| formula | symmetry | functional | volume [Å3/atom] |
|---|---|---|---|
| intermetallic Y2TiHf3Ir6 | Immm | r2SCAN+SOC | 17.7 |